DFT results

In4Ga4As3Sb5 (space group No. 1), S substitutional on As (site 2 of 2), 1 out of 6; HSE06 (remark: doubtful); substitution energy E_sub 0.4 eV
Zr5Pb3 (space group No. 193), Mg substitutional on Pb, 1 out of 12; LDA (remark: doubtful: it includes the strain energy of another functional's geometry); substitution energy E_sub 1.5 eV
B2 TiRu, Si substitutional on Ti, 1 out of 16; r2SCAN; substitution energy E_sub -0.2 eV
3R-MoS2 (space group R3m), V substituting for Mo, 1 in 12; rVV10; substitution energy E_sub -0.1 eV
LiSrP (space group No. 187), Lu substitutional on Sr, 1 out of 8; r2SCAN; substitution energy E_sub 0.7 eV
zinc-blende ZnS, Cr substitutional on Zn, 1 out of 16; r²SCAN+rVV10; substitution energy E_sub 1.3 eV
Y3Pd8Au (space group No. 8), Ag substitutional on Pd (site 4 of 4), 1 out of 24; PBEsol (remark: doubtful: the cells may differ in a second way, such as a distortion that only some of them made, so their differences needn't come from the stated change); substitution energy E_sub 0.6 eV
Ag2HgGeTe4 (space group No. 82), Cd substitutional on Ag (site 1 of 2), 1 out of 8; MACE-MPA-0+D3(BJ) (machine-learned potential); substitution energy E_sub -0.5 eV
Ag4Hg3Sn2Se9 (space group P1), Au substituting for Hg (site 1 of 3), 1 in 6; PBEsol; substitution energy E_sub 0.8 eV
BaIr2Sn2 (space group Cmme), Rh substituting for Ir (4-fold site), 1 in 12; r2SCAN; substitution energy E_sub -0.5 eV
chalcopyrite copper gallium ditelluride, Bi substitutional on Ga, 1 out of 8; rev-vdW-DF2 (remark: doubtful: it includes the strain energy of another functional's geometry); substitution energy E_sub 1.5 eV
wurtzite-stannite CZGeS, Ag substitutional on Cu, 1 out of 8; r²SCAN+SOC (remark: doubtful: it includes the strain energy of another functional's geometry); substitution energy E_sub 0.5 eV
Cu2InAlO4 (space group No. 51), Ag substitutional on Cu (site 1 of 2), 1 out of 8; r2SCAN; substitution energy E_sub 0.5 eV
V5CAs3 (space group P63/mcm), Mo substituting for V (8-fold site), 1 in 20; r2SCAN; substitution energy E_sub 1.1 eV
IrGe2 (space group No. 225), Sb substitutional on Ge, 1 out of 16; PET-MAD-S 1.6 (machine-learned potential); substitution energy E_sub 0.3 eV
BaYBSe4 (space group No. 11), I substitutional on Se (site 1 of 3), 1 out of 16; r²SCAN+D3(BJ)-ATM; substitution energy E_sub 0.7 eV
Cu3Au-type PtCu3, Be substitutional on Pt, 1 out of 8; BEEF-vdW (remark: doubtful: it includes the strain energy of another functional's geometry); substitution energy E_sub 0.5 eV
In7P3As4 (space group No. 146), Ge substitutional on As (site 2 of 2), 1 out of 8; LDA (remark: doubtful: it includes the strain energy of another functional's geometry); substitution energy E_sub 1.2 eV
LaSbO4 (lanthanum orthoantimonate) (space group No. 15), Bi substitutional on La, 1 out of 8; optB86b-vdW (remark: doubtful: it includes the strain energy of another functional's geometry); substitution energy E_sub 6.0 eV
Y2Pd4GaGe3 (space group No. 21), Bi substitutional on Ge (4-fold site), 1 out of 9; HSE06; substitution energy E_sub 0.9 eV
MgHg3Zn2Te6 (space group No. 156), Al substitutional on Hg (site 1 of 3), 1 out of 9; HSE06 (remark: doubtful: it includes the strain energy of another functional's geometry); substitution energy E_sub 0.2 eV
LaNiBi (space group No. 194), In substitutional on Bi, 1 out of 12; PET-OMat-S (machine-learned potential); substitution energy E_sub 0.8 eV
hexagonal tungsten monocarbide (space group No. 187), Zr substitutional on W, 1 out of 18; r²SCAN+SOC; substitution energy E_sub 1.0 eV
Ca4Al6O13 (space group I-43m), Fe substituting for Al, 1 in 12; rMS-RPBEl (remark: doubtful: it includes the strain energy of another functional's geometry); substitution energy E_sub 4.6 eV
chalcopyrite silver indium disulfide (space group No. 122), Al substitutional on In, 1 out of 8; HSE06 (remark: doubtful: it includes the strain energy of another functional's geometry); substitution energy E_sub -1.3 eV
NbPt2 (space group No. 71), Cd substitutional on Pt, 1 out of 18; HSE06 (remark: doubtful); substitution energy E_sub 1.4 eV
HfZrCS (space group P-3m1), Br substituting for S, 1 in 8; PBEsol; substitution energy E_sub 2.2 eV
W2B (tungsten hemiboride) (space group No. 140), As substitutional on W, 1 out of 16; PBEsol; substitution energy E_sub 2.5 eV
wurtzite gallium mononitride (space group No. 186), vanadium substitutional on Ga, 1 out of 24; LDA (remark: doubtful: it includes the strain energy of another functional's geometry); substitution energy E_sub 0.8 eV
SnS2 (space group R-3m), Hf substituting for Sn (site 2 of 2), 1 in 12; LDA (remark: doubtful: it includes the strain energy of another functional's geometry); substitution energy E_sub -3.0 eV
BaMgAgGe2 (space group No. 119), In substitutional on Ge, 1 out of 18; r²SCAN+D3(BJ); substitution energy E_sub 0.4 eV
La2Fe2GeSi (space group P4mm), Sn substituting for Si, 1 in 4; PBEsol; substitution energy E_sub 1.0 eV